a-InGaZnO (In:Ga:Zn = 4:1:1), O atom (bonded to 2 In, 1 Ga and 1 Zn at 1.84 to 2.19 Å), no defects, quench #5
functional: LAK on r2SCAN geometries
remark: such values missed their lab check; a learned potential made the glass; the sign means little, as η is near 1
¹⁷O NMR quadrupolar coupling parameter C_Q: -2.32 MHz

a-InGaZnO (In:Ga:Zn = 2:1:3), O atom (bonded to 2 In and 1 Zn at 1.92 to 2.04 Å), no defects, quench #7
functional: r2SCAN with semicore states
remark: such values missed their lab check; a learned potential made the glass
¹⁷O NMR quadrupolar coupling parameter C_Q: 5.27 MHz

amorphous In-Ga oxide (In:Ga = 3:1), O atom (bonded to 2 In and 1 Ga; to 3 In and 1 Ga without the defect; 1.77 Å from the defect) at an O vacancy (charge +2; the missing O was bonded to 2 In and 1 Ga; nearest metals Ga at 2.0 Å, In at 2.5 Å, In at 3.0 Å, In at 3.2 Å and Ga at 3.4 Å)
functional: DFT (r2SCAN)
remark: such values missed their lab check; a learned potential made the glass; includes a lasting rearrangement of the glass
¹⁷O NMR quadrupolar coupling parameter C_Q: 4.39 MHz
ηQ: 0.79

amorphous Ga2O3, O atom (bonded to 3 Ga at 1.83 to 1.98 Å) (the higher in coupling of 2 such), defect-free, quenched sample 8
functional: r2SCAN with semicore states
remark: such values missed their lab check; a learned potential made the glass
¹⁷O NMR quadrupolar coupling parameter C_Q: 5.47 MHz

amorphous In-Ga-O with In:Ga = 1:2, O atom (bonded to 1 In and 2 Ga; 2.44 Å from the defect) at interstitial H (charge +1; as a hydroxyl; nearest metals Ga at 2.4 Å, In at 2.6 Å, Ga at 3.1 Å, Ga at 3.2 Å and In at 3.2 Å)
functional: HSE06 on r2SCAN geometries
remark: such values missed their lab check; a learned potential made the glass; includes a lasting rearrangement of the glass
¹⁷O NMR quadrupolar coupling parameter C_Q: 5.12 MHz

amorphous In-Zn oxide (In:Zn = 1:3), O atom (bonded to 4 Zn at 1.88 to 2.00 Å), defect-free, quenched sample 6
functional: r2SCAN with semicore states
remark: such values missed their lab check; a learned potential made the glass
¹⁷O NMR quadrupolar coupling parameter C_Q: 1.63 MHz

a-In₂O₃, O atom (bonded to 4 In; 3.57 Å from the defect) at an O vacancy (charge 0; the missing O was bonded to 4 In; nearest metals In at 2.0 Å, In at 2.1 Å, In at 2.3 Å, In at 2.8 Å and In at 3.4 Å)
functional: DFT (r2SCAN)
remark: such values missed their lab check; a learned potential made the glass; the structure isn't a minimum in HSE06; it may ionize in a larger cell
¹⁷O NMR quadrupolar coupling parameter C_Q: -1.78 MHz
ηQ: 0.57

a-InGaZnO (In:Ga:Zn = 3:2:1), O atom (bonded to 3 In and 1 Ga; 2.65 Å from the defect) at interstitial H (charge -1; as H on metal; nearest metals Ga at 1.6 Å, Ga at 2.9 Å, In at 3.0 Å, Zn at 3.5 Å and Ga at 3.5 Å)
functional: HSE06 on r2SCAN geometries
remark: such values missed their lab check; a learned potential made the glass; usually not the lowest form at this charge
¹⁷O NMR quadrupolar coupling parameter C_Q: -1.61 MHz

amorphous InGaZnO₄ generated with a cooling rate of 270 K/ps, O atom (bonded to 2 In, 1 Ga and 1 Zn; 2.78 Å from the defect) at an O vacancy with one H 3.5 Å away (charge -1; as H on metal; the missing O was bonded to 1 In and 3 Zn; the metals nearest to the vacant site are In at 1.6 Å, In at 1.8 Å, Zn at 2.0 Å, Zn at 3.6 Å and In at 3.9 Å)
functional: DFT (r2SCAN)
remark: such values missed their lab check; a learned potential made the glass; metals trap two of the electrons, and in HSE06 such forms are almost never as stable as charge +1; includes a lasting rearrangement of the glass; the sign means little, as η is near 1
¹⁷O NMR quadrupolar coupling parameter C_Q: 3.42 MHz
ηQ: 0.99

amorphous In-Zn oxide (In:Zn = 1:5), O atom (bonded to 4 Zn; 2.75 Å from the defect) at an O vacancy with one H 2.7 Å away (charge -1; as H on metal; the missing O was bonded to 4 Zn; the metals nearest to the vacant site are Zn at 1.6 Å, Zn at 1.7 Å, Zn at 1.7 Å, Zn at 2.8 Å and Zn at 3.1 Å)
functional: LAK on r2SCAN geometries
remark: such values missed their lab check; a learned potential made the glass; metals trap two of the electrons, and in HSE06 such forms are almost never as stable as charge +1; the sign means little, as η is near 1
¹⁷O NMR quadrupolar coupling parameter C_Q: 0.91 MHz

a-InGaZnO (In:Ga:Zn = 3:1:2), O atom (bonded to 3 In and 1 Zn; 2.59 Å from the defect) at an O vacancy holding two H (charge 0; as two H on metals; the missing O was bonded to 1 In and 2 Zn; nearest metals Zn at 2.0 Å, In at 2.0 Å, Zn at 2.3 Å, In at 3.2 Å and Ga at 3.5 Å)
functional: HSE06 on r2SCAN geometries
remark: such values missed their lab check; a learned potential made the glass
¹⁷O NMR quadrupolar coupling parameter C_Q: 2.22 MHz

amorphous Ga-Zn-O with Ga:Zn = 1:1, O atom (bonded to 2 Ga and 2 Zn; to 2 Ga and 1 Zn without the defect; 3.21 Å from the defect) at interstitial H (charge -1; as a hydroxyl; nearest metals Ga at 2.5 Å, Zn at 2.6 Å, Zn at 2.7 Å, Ga at 2.7 Å and Ga at 3.6 Å)
functional: LAK on r2SCAN geometries
remark: such values missed their lab check; a learned potential made the glass; metals trap two of the electrons; includes a lasting rearrangement of the glass
¹⁷O NMR quadrupolar coupling parameter C_Q: 2.37 MHz